compound  space group  case  theory  remark  result
tetragonal CaY$_{2}$Cu  P4/mmm, #123  -  DFT (LDA)  -  computed bandgap energy 0.00 eV
Li2BaCaP2  P-3m1  -  DFT (LDA)  -  average volume per atom 20.6 Å3/atom
hexagonal Nb$_{4}$InC$_{2}$S  P$\bar{6}$m2, #187  -  DFT (r2SCAN)  -  ρ$_{ab}$ (phonon-limited, 300 K) 20.04 uOhm cm; phonon-limited resistivity along the c axis at 300 K 107.3 uOhm cm; electron-phonon coupling constant λ 0.476; electronic mean free path at T = 300 K 5.539 nm
trigonal Ge$_{6}$S$_{5}$Se  P$\bar{3}$m1, #164  -  r²SCAN+SOC  -  formation enthalpy -0.15 eV/atom
Pb2HgZnS4  P3m1  -  HISS  -  computed bandgap energy 1.38 eV
cubic CsCaIrH$_{6}$  F$\bar{4}$3m, #216  -  rev-vdW-DF2  without LO-TO splitting  highest-frequency Γ mode without LO–TO splitting 1949 cm⁻¹
tetragonal MgIn$_{2}$GeN$_{4}$  I$\bar{4}$2m, #121  ε$_{biax}$ = -1% in the (100) plane  DFT-PBEsol  without LO-TO splitting  highest-frequency Γ mode without LO–TO splitting 684 cm⁻¹
tetragonal cadmium cyanamide  I$\bar{4}$2d, #122  +1.5% equibiaxial strain in (100), other strain components zero  hybrid DFT (HSE06)  without LO-TO splitting  highest-frequency Γ mode without LO–TO splitting 2079 cm⁻¹
Rh2MnAl  P4/mmm  -  MACE-MPA-0 (machine-learned potential)  -  average volume per atom 13.9 Å3/atom
monoclinic RbKLiBi  P2$_{1}$/m, #11  -  hybrid DFT (HSE06)  -  computed bandgap energy 0.84 eV
tetragonal MgCdGe$_{2}$As$_{4}$  I$\bar{4}$, #82  uniaxially strained by +2% along [100], zero transverse strain  DFT-PBEsol  without LO-TO splitting  highest-frequency Γ mode without LO–TO splitting 282 cm⁻¹
monoclinic Rb$_{3}$GaP$_{2}$O$_{8}$  C2/m, #12  -  MACE-MPA-0 (machine-learned potential)  -  formation enthalpy -2.29 eV/atom